Simulation summary

rev-vdW-DF2 predicts that a nanosheet of Tl2O (thallous oxide) (R-3m) (4 layers thick) has a conduction-band effective mass of 0.43 mₑ.